formula & space group & case & functional & remark & result \\
\hline
pristine Ru(0001) & - & ordered monolayer of the phosphonic acid C4H11O3P (R-PO(OH)2 → RPO3* + H2, R = butyl) & r2SCAN+rVV10 on rev-vdW-DF2 geometries & not checked against measurements; a small difference, which magnifies errors & reaction energy per added molecule (on going from 3.17 to 3.97 per nm², negative if favourable) -2.6 eV; reaction energy per added molecule (on going from 3.97 to 4.54 per nm², negative if favourable) -2.1 eV \\
intermediate in the addition reaction WO$_{2}$Cl$_{2}$ + NH$_{3}$ → W(NH$_{2}$O)(OH)Cl$_{2}$ in the gas phase & - & singlet, whose only reacting bonds are the old H-N and the new N-O & PW6B95-D3(BJ)//ωB97X-D3(BJ) & not checked against measurements; strong spin-orbit coupling is left out & enthalpy at 298 K relative to the separated reactants 370.4 kJ/mol \\
4H-SiC & - & carbon vacancy complexed with titanium on the silicon site, at the h site of C and the k site of Si, spin moment 0 μB in charge state 0 and 1 μB in charge state -1 & HISS & the spin is unsure; a lower electronic state was found; such values missed their lab check & vertical emission energy if radiative (electron capture at charge 0) 1.01 eV; vertical photoionization energy (electron release from charge -1) 2.05 eV; vertical emission energy if radiative (hole capture at charge -1) 1.63 eV; vertical photoionization energy (hole release from charge 0) 2.67 eV \\
hexagonal La$_{2}$O$_{3}$ & P-3m1, no. 164 & phosphorus interstitial, most stable configuration on the diffusion path & r²SCAN & not checked against measurements & relaxation volume (charge -1, Fermi level at the valence band top) 29.0 Å³; relaxation volume (charge -1, Fermi level at the conduction band bottom) 28.7 Å³ \\